Calculations on a neutral O monovacancy in O20Sn9Ti (space group C2/m, No. 12) (at (0, 0.3, 0), Wyckoff 4g, in the O-rich regime) with r2SCAN yield an unrelaxed defect formation energy of 5.00 eV and a Δμ_tot of 0.0 μB.
Calculations on S on Ga's site in Ga2SiS (space group I-42d) with r2SCAN with HSE06 band edges (remark: further charges may be stable) yield an E(0/-) - E_VBM of 0.57 eV and an E_CBM - E(0/-) of 1.55 eV.
Calculations on AgO8W2Y(010) (space group C2/m, No. 12) (Y termination above 2 O and W) with r2SCAN yield a surface energy of 0.95 J/m2.
With HSE06, we obtain for a substitutional La impurity at the Ca site in double perovskite tricalcium tungstate (4e site (0.23, 0.06, 0.74)) (remark: further charges may be stable) a free-to-bound emission linewidth at 300 K (hole capture in charge state 0) of 0.69 eV.
With HSE06, we obtain for CsH3O6P2(010) (space group P-1, No. 2) (a half-occupied layer of H2O2 termination above Cs (out of CsH) and O, from the bulk band edges) a conduction band minimum below the vacuum level of -0.87 eV.
Calculations on Cu2O3Sr(101) (space group Cmmm, No. 65) (Cu2O3Sr termination above Cu2O3Sr) with r2SCAN yield a surface energy of 0.93 J/m2.
Calculations on interstitial Si in gamma-Y2Si2O7 (space group P21/c) (in the growth that favours it most) with r2SCAN with HSE06 band edges (remark: further charges may be stable) yield a defect formation energy at the valence band maximum (q = +4) of -9.56 eV, a defect formation energy at the valence band maximum (q = +3) of -6.24 eV, a defect formation energy at the valence band maximum (q = +2) of -3.29 eV, a defect formation energy at the valence band maximum (q = +1) of 0.61 eV, a defect formation energy at the valence band maximum (q = 0) of 4.96 eV and a defect formation energy at the valence band maximum (q = -1) of 10.09 eV.
Calculations on Al5Co6Fe(010) (space group Cmmm, No. 65) (Co2Al2 termination above FeCo2Al) with r2SCAN yield a sphere-integrated magnetic moment of the topmost cobalt atoms of 1.30 μB and a sphere-integrated magnetic moment of the topmost iron atoms of 2.96 μB.
With r2SCAN, we obtain for Ga2PdTm(110) (space group Cmcm, No. 63) (Tm termination above Pd) a surface energy of 1.57 J/m2.
Calculations on HfRh2Y(001) (space group P4/mmm, No. 123) (a half-occupied layer of Y termination above Rh) with r2SCAN yield an E_vac − EF of 2.29 eV.
With HSE06, we obtain for the (0001) surface of GeAs4Te7 (space group P-3m1) (ending in Te over As, Te and As, from the bulk band edges) a VBM depth below vacuum of 4.79 eV.
With HSE06, we obtain for a (100)-oriented surface of corderoite (Cl2Hg3S2) (Hg termination above 2 S, from the bulk band edges) a VBM depth below vacuum of 6.85 eV.
Calculations on C3H10N2TeZn(001) (space group Pbcm, No. 57) (H termination above H and N) with r2SCAN+rVV10 yield a calculated surface electronic gap of 3.60 eV.
Calculations on a substitutional N impurity at the Se site in Ag3NbS2Se2 (space group Cmm2, No. 35) (growth conditions giving the lowest defect formation energy) with r2SCAN+rVV10 with HSE06 band edges (remark: further charges may be stable) yield a formation energy ΔEf with the Fermi level at the center of the bandgap of 3.09 eV.
With r2SCAN with HSE06 band edges, we obtain for a substitutional N impurity at the S site in AgS3Ta (space group Cmcm, No. 63) (on the 8f position with (x, y, z) = (0, 0.33, 0.57)) an E(+/0) - E_VBM of 0.36 eV and an E_CBM - E(+/0) of 0.03 eV.
With r2SCAN+rVV10 with HSE06 band edges, we obtain for a C monovacancy in C9H5N3 (space group P21/c, No. 14) (4e (0.17, 0.23, 0.48), μi from equilibrium with the host's decomposition phases) a defect formation energy at the valence band maximum (q = 0) of 0.14 eV.
With r2SCAN with HSE06 band edges, we obtain for N on S's site in AgMg2InS4 (space group I-42m) a zero-phonon line (ZPL) for electron capture at q = 0 of 1.72 eV, a relaxation energy E_rel (electron capture, initial charge 0) of 0.36 eV, an average vibrational quantum for electron capture by a centre of charge 0 of 39 meV, a lower limit of the Huang-Rhys parameter for electron capture at q = 0 of 9.3, a classical ΔEb for nonradiative electron capture at charge 0 of 1.25 eV and a PL peak position for radiative electron capture by the 0 charge state of 1.35 eV.
Calculations on a Li interstitial in lithium hexafluorohafnate (Li2HfF6) (space group P-31m, No. 162) (growth conditions giving the lowest defect formation energy) with r2SCAN with HSE06 band edges yield a formation energy ΔEf with the Fermi level at the center of the bandgap of -1.69 eV.
With r2SCAN, we obtain for a neutral N vacancy in TiTaN2 (space group P4/mmm) (site 1b at 0 0 0.5, N-rich) (remark: Another defect let the crystal relax to a form that is 3 meV per atom lower, so the crystal may be unstable, though in a metal so small a gain may come from the sampling of k-points) a formation energy of 1.41 eV.
With r2SCAN, we obtain for C3SiZr4(0001) (space group P63/mmc, No. 194) (Zr termination above C) an E_vac − EF of 4.58 eV.
Calculations on ordered Cd0.25Zn0.75Se(001) (space group Amm2, No. 38) (a half-occupied layer of CdZn termination above 2 Se, from the bulk band edges) with HSE06 yield a conduction band minimum below the vacuum level of 3.78 eV.
Calculations on Ba4O10Zr3 (space group I4/mmm, No. 139) with r2SCAN yield a ΔHf of -3.51 eV/atom.
With HSE06, we obtain for chalcopyrite CGSe(101) (space group I-42d, No. 122) (Cu termination above Se and Cu, from the bulk band edges) a VBM depth below vacuum of 5.54 eV.
Calculations on ordered Ba0.5Ca0.5O2(001) (space group P-1, No. 2) (CaO2 termination above O, from the bulk band edges) with r2SCAN yield a VBM depth below vacuum of 3.73 eV.
With r2SCAN, we obtain for the (100) surface of BiMg2VO6 (space group Pnma) (ending in O over O and V) a surface energy of 1.03 J/m2.
With r2SCAN, we obtain for a (001)-oriented surface of silver fluorophosphate (Ag2PO3F) (space group C2/c, No. 15) (a half-occupied layer of Ag termination above F) a mean of the two principal surface stresses (tension positive) of -0.3 N/m.
With r2SCAN, we obtain for CoLaMg4(101) (space group Pmma, No. 51) (Mg termination above La and, on the other side, La termination above Mg) an average surface energy of 0.87 J/m2 and a mean surface stress (fxx + fyy)/2 (tension positive) of 0.3 N/m.
Calculations on a substitutional Zr impurity at the Y site in Hf3O12Y4 (space group P-1, No. 2) (Wyckoff position 2i (0.11, 0.13, 0.4), at the chemical potential limit that most favours the defect) with r2SCAN with HSE06 band edges (remark: further charges may be stable) yield a defect formation energy at the valence band maximum (q = +1) of -4.15 eV and a defect formation energy at the valence band maximum (q = 0) of 1.07 eV.
With r2SCAN, we obtain for C on O's site in hexagonal La2O3 (space group P-3m1) (remark: the host may rearrange around C_O(+6); C_O(+6) may not be converged) a metastable E(6+/5+) - E_VBM of 2.46 eV.
With r2SCAN with HSE06 band edges, we obtain for antisite B on the Al sublattice in YAB (yttrium aluminium borate) (growth conditions giving the lowest defect formation energy) (remark: further charges may be stable) a formation energy ΔEf with the Fermi level at the center of the bandgap of 2.68 eV.
Calculations on O6PdSr4(01-12) (space group R-3c, No. 167) (a half-occupied layer of Sr termination above O, from the bulk band edges) with r2SCAN yield a conduction band minimum below the vacuum level of 0.18 eV.
Calculations on CeCsF5(010) (space group P21/c, No. 14) (2 Cs termination above 4 F, from the bulk band edges) with HSE06 yield a VBM depth below vacuum of 8.03 eV.